First-principles data

LAK on r2SCAN geometries predicts that a Ga atom (bonded to 4 O; 3.80 Å from the defect) at an O vacancy holding one H (charge +1; as H on metal; the missing O was bonded to 1 In and 2 Ga; nearest metals Ga at 1.7 Å, In at 2.0 Å, Ga at 2.6 Å, Ga at 3.3 Å and In at 3.4 Å) in amorphous In-Ga mixed oxide with a molar In-to-Ga ratio of 1:2 (remark: such values missed their lab check; a learned potential made the glass) has a C_Q(⁷¹Ga) of 9.5 MHz.